| Compound | Case | Functional | Remark | Result |
|---|---|---|---|---|
| substitutional Sc on the Co site at the CoSi$_2$(001)/Si(001) interface with a half-filled Co layer | 1.69×10¹⁴ per cm² | r2SCAN | another sort of site lies lower; a lone dopant may differ; an idealized interface; this method failed its lab check | n-type Schottky barrier Φ$_{Bn}$ 0.16 eV; SBH for holes 0.62 eV |
| Si (110) covered by NiSi$_2$, with interfacial S | - | r²SCAN with HSE06 band edges | this method failed its lab check | n-type Schottky barrier 0.29 eV; p-type Schottky barrier 0.83 eV |
| Nb$_3$Te (110) on a MgSc$_2$S$_4$ (110) substrate | - | r²SCAN+rVV10 with HSE06 band edges | this method failed a lab check: a barrier's change between two metals on one substrate | n-type Schottky barrier 0.08 eV; p-type Schottky barrier 2.53 eV |
| GaN with a Ge$_2$Sm$_2$O$_7$ overlayer | - | r²SCAN with hybrid band edges | a learned potential made the glass; this method failed a lab check: barrier for electrons; 4f levels left out | conduction-band offset ΔE$_c$ (barrier for electrons) 1.60 eV |
| hexagonal C (0001) on a BaSi$_2$O$_5$ (100) substrate | - | r²SCAN+rVV10 with HSE06 band edges | this method failed a lab check: a barrier's change between two metals on one substrate | n-type Schottky barrier 5.01 eV; p-type Schottky barrier 1.67 eV |
| ZrIr3 on AlGaN2(000-1) | - | r²SCAN with HSE06 band edges | this method failed its lab check | n-type Schottky barrier 2.30 eV; p-type Schottky barrier 1.89 eV |
| F-terminated diamond (111) covered by PtSn | - | r²SCAN with HSE06 band edges | this method failed its lab check | n-type Schottky barrier 0.76 eV; p-type Schottky barrier 4.53 eV |
| Si (111) covered by TiSi, with interfacial Ga | - | r²SCAN with HSE06 band edges | this method failed its lab check | n-type Schottky barrier 0.59 eV; p-type Schottky barrier 0.53 eV |
| V$_6$C$_5$ (0001) on a CaB$_2$O$_4$ (101) substrate | - | r²SCAN+rVV10 with HSE06 band edges | this method failed a lab check: a barrier's change between two metals on one substrate | n-type Schottky barrier 3.12 eV; p-type Schottky barrier 4.10 eV |
| 4H-SiC with a Ga$_{0.8}$Al$_{0.2}$O$_{0.91}$N$_{0.39}$ overlayer | - | r²SCAN with hybrid band edges | a learned potential made the glass; this method failed a lab check: barrier for electrons | conduction-band offset ΔE$_c$ (barrier for electrons) -0.72 eV |
| Au (111) on an Al$_2$Ge$_2$O$_7$ (11$\bar{1}$) substrate | - | r²SCAN+rVV10 with HSE06 band edges | this method failed a lab check: a barrier's change between two metals on one substrate | n-type Schottky barrier 1.72 eV; p-type Schottky barrier 3.94 eV |
| HfSiS (001) on a BaS$_3$ (001) substrate | - | r²SCAN+rVV10 with HSE06 band edges | this method failed a lab check: a barrier's change between two metals on one substrate | n-type Schottky barrier 0.56 eV; p-type Schottky barrier 1.89 eV |
| AlN (0001) covered by Sc$_5$Pb$_3$ | - | r²SCAN with HSE06 band edges | this method failed its lab check | n-type Schottky barrier 2.10 eV; p-type Schottky barrier 3.50 eV |
| Pt3In on SiGe(001) | - | r²SCAN with HSE06 band edges | this method failed its lab check | n-type Schottky barrier 0.87 eV; p-type Schottky barrier 0.16 eV |
| c-BN (110) covered by ErS | - | r²SCAN with HSE06 band edges | this method failed its lab check; 4f levels left out | n-type Schottky barrier 2.14 eV; p-type Schottky barrier 3.64 eV |
| LaMg$_2$ (100) on a RuSe$_2$ (100) substrate | - | r²SCAN+rVV10 with HSE06 band edges | this method failed a lab check: a barrier's change between two metals on one substrate | n-type Schottky barrier 0.13 eV; p-type Schottky barrier 1.10 eV |
| C (001) (diamond type) with a Zn (0001) overlayer | - | r²SCAN+rVV10 with HSE06 band edges | - | n-type Schottky barrier 4.44 eV |
| InGaP$_2$ (001) covered by Nb$_6$C$_5$ | - | r²SCAN with HSE06 band edges | this method failed its lab check | n-type Schottky barrier 0.59 eV; p-type Schottky barrier 1.14 eV |
| rock salt-type SrO (001) with a Sn (100) overlayer | - | r²SCAN+rVV10 with HSE06 band edges | - | n-type Schottky barrier 1.91 eV |
| InAlAs$_2$ (001) covered by Mo$_2$C | - | r²SCAN with HSE06 band edges | this method failed a lab check: a barrier's change between two contacts on one III–V crystal; this method failed a lab check: a barrier's change between two nitrides or other such compounds on Si or Ge | n-type Schottky barrier 0.58 eV; p-type Schottky barrier 0.78 eV |
| Ga$_2$AsP (001) covered by TiPdGe | - | r²SCAN with HSE06 band edges | this method failed its lab check | n-type Schottky barrier 0.90 eV; p-type Schottky barrier 0.91 eV |
| ScB2 on 3C-SiC(110) | - | r²SCAN with HSE06 band edges | this method failed its lab check | n-type Schottky barrier 0.80 eV; p-type Schottky barrier 1.42 eV |
| HfO$_2$ (110) (polar orthorhombic hafnia type) with a Rh (001) overlayer | - | r²SCAN+rVV10 with HSE06 band edges | - | n-type Schottky barrier 3.14 eV |
| InGaP$_2$ (110) covered by Lu | - | r²SCAN with HSE06 band edges | this method failed a lab check: a barrier's change between two contacts on one III–V crystal; this method failed a lab check: a barrier's change between two nitrides or other such compounds on Si or Ge | n-type Schottky barrier 0.69 eV; p-type Schottky barrier 1.05 eV |
| TiSi (001) on an Ag$_2$GeS$_3$ (100) substrate | - | r²SCAN+rVV10 with HSE06 band edges | this method failed a lab check: a barrier's change between two metals on one substrate | n-type Schottky barrier 0.98 eV; p-type Schottky barrier 0.64 eV |
| Se in place of Si at the interface of C54-TiSi2(010) on Si(001) | 1.35×10¹⁴ per cm² | r2SCAN | an idealized interface; this method failed its lab check | n-type Schottky barrier Φ$_{Bn}$ 0.24 eV; SBH for holes 0.54 eV |
| Pd (100) on a MgO (100) substrate | - | r²SCAN+rVV10 with HSE06 band edges | this method failed a lab check: a barrier's change between two metals on one substrate | n-type Schottky barrier 3.92 eV; p-type Schottky barrier 2.78 eV |
| Si (111) covered by HfSn | - | r²SCAN with HSE06 band edges | this method failed its lab check | n-type Schottky barrier 0.40 eV; p-type Schottky barrier 0.72 eV |
| AlP (110) covered by Hf$_2$Pd | - | r²SCAN with HSE06 band edges | this method failed its lab check | n-type Schottky barrier 0.44 eV; p-type Schottky barrier 1.82 eV |
| InP (110) covered by Ni$_2$Si | - | r²SCAN with HSE06 band edges | this method failed a lab check: a barrier's change between two contacts on one III–V crystal; this method failed a lab check: a barrier's change between two nitrides or other such compounds on Si or Ge | n-type Schottky barrier 0.21 eV; p-type Schottky barrier 1.13 eV |
| Pnma NiGe(101) on Pnma BaCl2(001) | - | r²SCAN+rVV10 with HSE06 band edges | this method failed a lab check: a barrier's change between two metals on one substrate | n-type Schottky barrier 2.24 eV; p-type Schottky barrier 4.01 eV |
| substitutional Ru on the Ni site at the NiGe(001)/Ge(001) interface | 1.03×10¹⁴ per cm² | r2SCAN | the Fermi level reaches a band edge; an idealized interface; this method failed its lab check | n-type Schottky barrier Φ$_{Bn}$ 0.39 eV; SBH for holes -0.04 eV |